Simulation summary

Calculations on O interstitial at the asymmetric Σ27 (1 -4 1)/(-11 -4 5) grain boundary in bcc Mo (θ = 35.4°) (site ranked 27 of 87 by stability with a machine-learned interatomic potential (1 = most stable), 0.79 solute atoms/nm²) with r²SCAN (remark: not checked against measurements) yield a segregation energy relative to the most stable bulk Mo site (negative = bound) of -1.91 eV.